With r2SCAN+rVV10, we obtain for the (20-25) face of rhombohedral MoN2 in No. 166 a surface energy of 1.51 J/m².
With r2SCAN meta-GGA, we obtain for the (112) surface of MoBe12 in I4/mmm a surface energy of 2.56 J/m².
With r2SCAN meta-GGA, we obtain for the (112) face of tetragonal Ti4WGe3 in No. 140 a surface energy of 2.09 J/m².
With r2SCAN meta-GGA, we obtain for the (110) face of orthorhombic NbPtAl in No. 74 a surface energy of 2.25 J/m².
Calculations on the (10-11) surface of Ga2Hf5N3 in R-3m with r2SCAN meta-GGA yield a surface energy of 1.93 J/m².
With r2SCAN meta-GGA, we obtain for the (11-20) surface of Sr9Lu3ScGa2O18 in P-3c1 a surface energy of 1.01 J/m².
Calculations on the (111) surface of LaMn3Ti4O12 in Im-3 with r2SCAN meta-GGA (remark: perhaps lowered by a distortion) yield a surface energy of 1.55 J/m².
With r2SCAN meta-GGA, we obtain for the (111) face of cubic Ce2Rh2O7 in No. 227 (remark: may be polar) a surface energy of 0.99 J/m².